First-principles data

## TaVAl₆ (P4/mmm, tetragonal)
GGA-PBEsol results
elastic constant C33: 283.7 GPa
elastic constant C44: 107.9 GPa
Poisson's ratio (Hill average): 0.183

## Ca₂MgAg₃ (P3̄m1, trigonal)
GGA-PBEsol results
elastic constant C33: 82.71 GPa
elastic constant C44: 9.05 GPa
Poisson's ratio (Hill average): 0.372
longitudinal speed of sound in a polycrystal: 3.532 km/s
transverse speed of sound in a polycrystal: 1.593 km/s
elastic Debye temperature: 190.7 K

## Co₅Cu₂Al₇ (P4/mmm, tetragonal)
HSE results
elastic constant C33: 235.6 GPa
elastic constant C44: 139.6 GPa
Poisson's ratio (Hill average): 0.227

## Y₅Ru₄Ni (P4/mmm, tetragonal)
GGA-PBEsol results
elastic constant C33: 200.3 GPa
elastic constant C44: 39.83 GPa
Poisson's ratio (Hill average): 0.316
longitudinal speed of sound in a polycrystal: 4.790 km/s
transverse speed of sound in a polycrystal: 2.482 km/s
elastic Debye temperature: 311.0 K

## Zr2Ti2BiSb (I4mm)
GGA-PBEsol results
elastic constant C33: 193.6 GPa
elastic constant C44: 27.78 GPa
Poisson's ratio (Hill average): 0.340
longitudinal speed of sound in a polycrystal: 4.646 km/s
transverse speed of sound in a polycrystal: 2.288 km/s
elastic Debye temperature: 279.1 K

## In₂Au₂Sn (P3̄m1, trigonal)
GGA-PBEsol results
elastic constant C33: 80.52 GPa
elastic constant C44: 10.88 GPa
Poisson's ratio (Hill average): 0.436
longitudinal speed of sound in a polycrystal: 2.787 km/s
transverse speed of sound in a polycrystal: 0.938 km/s
elastic Debye temperature: 111.4 K

## Zr₂V₃W (R3̄m, rhombohedral)
GGA-PBEsol results
elastic constant C33: 242.1 GPa
elastic constant C44: 37.99 GPa
Poisson's ratio (Hill average): 0.399

## Hf₄CoBi₂ (I4/mcm, tetragonal)
GGA-PBEsol results
elastic constant C33: 201.4 GPa
elastic constant C44: 52.30 GPa
Poisson's ratio (Hill average): 0.247
longitudinal speed of sound in a polycrystal: 3.591 km/s
transverse speed of sound in a polycrystal: 2.081 km/s
elastic Debye temperature: 246.4 K

## TaNiGa (P6̄2m, hexagonal)
GGA-PBEsol results
elastic constant C33: 268.4 GPa
elastic constant C44: 125.4 GPa
Poisson's ratio (Hill average): 0.309
longitudinal speed of sound in a polycrystal: 5.157 km/s
transverse speed of sound in a polycrystal: 2.712 km/s
elastic Debye temperature: 375.5 K

## Cs₂SnCl₄Br₂ (I4/mmm, tetragonal)
GGA-PBEsol results
elastic constant C33: 15.70 GPa
elastic constant C44: 7.44 GPa
Poisson's ratio (Hill average): 0.263
longitudinal speed of sound in a polycrystal: 2.204 km/s
transverse speed of sound in a polycrystal: 1.249 km/s
elastic Debye temperature: 129.8 K

## Nb6Cu7 (R-3m)
GGA-PBEsol results
elastic constant C33: 317.0 GPa
elastic constant C44: 75.69 GPa
Poisson's ratio (Hill average): 0.319
longitudinal speed of sound in a polycrystal: 5.641 km/s
transverse speed of sound in a polycrystal: 2.909 km/s
elastic Debye temperature: 401.4 K

## LaYZn2In2 (P-3m1)
GGA-PBEsol results
elastic constant C33: 82.63 GPa
elastic constant C44: 51.52 GPa
Poisson's ratio (Hill average): 0.228
longitudinal speed of sound in a polycrystal: 4.266 km/s
transverse speed of sound in a polycrystal: 2.531 km/s
elastic Debye temperature: 291.8 K

## TaMo₃Se₆Te₂ (P6̄m2, hexagonal)
rVV10 results
elastic constant C33: 54.08 GPa
elastic constant C44: 13.65 GPa
Poisson's ratio (Hill average): 0.306

## Rb₄SSe (R3̄m, rhombohedral)
GGA-PBEsol results
elastic constant C33: 25.27 GPa
elastic constant C44: 8.39 GPa
Poisson's ratio (Hill average): 0.304
longitudinal speed of sound in a polycrystal: 2.891 km/s
transverse speed of sound in a polycrystal: 1.534 km/s
elastic Debye temperature: 149.6 K

## WC-type molybdenum monocarbide
HSE results
elastic constant C33: 967.2 GPa
elastic constant C44: 296.2 GPa
Poisson's ratio (Hill average): 0.214
longitudinal speed of sound in a polycrystal: 9.273 km/s
transverse speed of sound in a polycrystal: 5.591 km/s
elastic Debye temperature: 851.0 K
measured: MoC (hexagonal): Poisson's ratio = 0.204; MoC (phase not stated): Debye temperature = 620 K

## Sc4PtNi2Au (R-3m)
GGA-PBEsol results
elastic constant C33: 186.9 GPa
elastic constant C44: 43.17 GPa
Poisson's ratio (Hill average): 0.345
longitudinal speed of sound in a polycrystal: 4.670 km/s
transverse speed of sound in a polycrystal: 2.272 km/s
elastic Debye temperature: 296.8 K

## YSc3C2S2 (P3m1)
GGA-PBEsol results
elastic constant C33: 268.3 GPa
elastic constant C44: 91.87 GPa
Poisson's ratio (Hill average): 0.216

## Nb₅W₃ (P4/mmm, tetragonal)
GGA-PBEsol results
elastic constant C33: 352.4 GPa
elastic constant C44: 47.74 GPa
Poisson's ratio (Hill average): 0.370
longitudinal speed of sound in a polycrystal: 4.997 km/s
transverse speed of sound in a polycrystal: 2.271 km/s
elastic Debye temperature: 298.1 K

## Sr₄CaZn (P4/mmm, tetragonal)
GGA-PBEsol results
elastic constant C33: 24.52 GPa
elastic constant C44: 12.37 GPa
Poisson's ratio (Hill average): 0.239
longitudinal speed of sound in a polycrystal: 3.173 km/s
transverse speed of sound in a polycrystal: 1.858 km/s
elastic Debye temperature: 177.0 K

## Ag₅ZnSb (P4/mmm, tetragonal)
r²SCAN results
elastic constant C33: 99.33 GPa
elastic constant C44: 36.59 GPa
Poisson's ratio (Hill average): 0.396

## Zr₄NiBi₂ (I4/mcm, tetragonal)
GGA-PBEsol results
elastic constant C33: 175.4 GPa
elastic constant C44: 36.21 GPa
Poisson's ratio (Hill average): 0.291
longitudinal speed of sound in a polycrystal: 4.008 km/s
transverse speed of sound in a polycrystal: 2.177 km/s
elastic Debye temperature: 257.0 K

## Sr₂RhAuN (P4/mmm, tetragonal)
GGA-PBEsol results
elastic constant C33: 313.5 GPa
elastic constant C44: 26.17 GPa
Poisson's ratio (Hill average): 0.283
longitudinal speed of sound in a polycrystal: 4.108 km/s
transverse speed of sound in a polycrystal: 2.261 km/s
elastic Debye temperature: 271.0 K

## ScHf₂Si₂ (P4/mbm, tetragonal)
GGA-PBEsol results
elastic constant C33: 181.2 GPa
elastic constant C44: 116.9 GPa
Poisson's ratio (Hill average): 0.232
longitudinal speed of sound in a polycrystal: 5.384 km/s
transverse speed of sound in a polycrystal: 3.182 km/s
elastic Debye temperature: 402.0 K

## Mg₂Pd₃Zn (P4/mmm, tetragonal)
GGA-PBEsol results
elastic constant C33: 147.4 GPa
elastic constant C44: 76.98 GPa
Poisson's ratio (Hill average): 0.310
longitudinal speed of sound in a polycrystal: 4.888 km/s
transverse speed of sound in a polycrystal: 2.564 km/s
elastic Debye temperature: 347.0 K

## RuCoCu₂Al₆ (P3m1, trigonal)
GGA-PBEsol results
elastic constant C33: 287.3 GPa
elastic constant C44: 77.01 GPa
Poisson's ratio (Hill average): 0.254
longitudinal speed of sound in a polycrystal: 6.790 km/s
transverse speed of sound in a polycrystal: 3.900 km/s
elastic Debye temperature: 529.6 K

## Sc₅Ru₄Au (P4/mmm, tetragonal)
GGA-PBEsol results
elastic constant C33: 230.8 GPa
elastic constant C44: 50.16 GPa
Poisson's ratio (Hill average): 0.318
longitudinal speed of sound in a polycrystal: 5.211 km/s
transverse speed of sound in a polycrystal: 2.695 km/s
elastic Debye temperature: 353.3 K

## Zr₂Ni₂Ag (P4/mbm, tetragonal)
GGA-PBEsol results
elastic constant C33: 193.6 GPa
elastic constant C44: 62.45 GPa
Poisson's ratio (Hill average): 0.335
longitudinal speed of sound in a polycrystal: 5.155 km/s
transverse speed of sound in a polycrystal: 2.570 km/s
elastic Debye temperature: 340.2 K

## Pt₂AuTe₃ (P3̄m1, trigonal)
GGA-PBEsol results
elastic constant C33: 101.2 GPa
elastic constant C44: 25.16 GPa
Poisson's ratio (Hill average): 0.362
longitudinal speed of sound in a polycrystal: 3.085 km/s
transverse speed of sound in a polycrystal: 1.433 km/s
elastic Debye temperature: 169.7 K

## SnTi₂Se₆ (P3̄1m, trigonal)
rev-vdW-DF2 results
elastic constant C33: 34.39 GPa
elastic constant C44: 12.90 GPa
highest zone-centre vibration of the computed cell: 272.6 cm⁻¹
Poisson's ratio (Hill average): 0.291

## Y8Al (I4/mmm)
GGA-PBEsol results
elastic constant C33: 61.09 GPa
elastic constant C44: 30.41 GPa
Poisson's ratio (Hill average): 0.291
longitudinal speed of sound in a polycrystal: 3.951 km/s
transverse speed of sound in a polycrystal: 2.146 km/s
elastic Debye temperature: 232.3 K

## BaCa₂Mg₉ (R3̄m, rhombohedral)
GGA-PBEsol results
elastic constant C33: 59.96 GPa
elastic constant C44: 20.07 GPa
Poisson's ratio (Hill average): 0.247

## Sc₂AsSb (P4/mmm, tetragonal)
GGA-PBEsol results
elastic constant C33: 188.3 GPa
elastic constant C44: 31.14 GPa
Poisson's ratio (Hill average): 0.259
longitudinal speed of sound in a polycrystal: 5.154 km/s
transverse speed of sound in a polycrystal: 2.938 km/s
elastic Debye temperature: 345.9 K